Simulation summary

We ran DD-r2SCAN + one-dimensional multiphonon theory with HSE06 coupling on a Sn dopant on a La site (Sn_La) in hexagonal La2O3 (net spin 0 μB at charge -1 and 1 μB at charge -2, in a metastable form at charge -1) (remark: one charge is never the lowest (negative U); one vibration describes it poorly; from an extrapolated curve; such values missed their lab check badly, and real capture can be far faster) and found that its direct multiphonon-emission cross section for conduction-band electron capture at room temperature, q = -1 is 3.6e-19 cm².

When an Ir dopant on a Ga site (Ir_Ga) in CuAu-ordered Ga0.5Al0.5As in P-4m2 (an ordered alloy) is calculated with DFT (r2SCAN), the shortest Ir–As separation, defect charge +2 is 2.38 angstrom, the distance of the Ir atom from the lattice site, charge +2 is 0.06 angstrom, the shortest Ir–As separation, defect charge +1 is 2.40 angstrom and the distance of the Ir atom from the lattice site, charge +1 is 0.04 angstrom.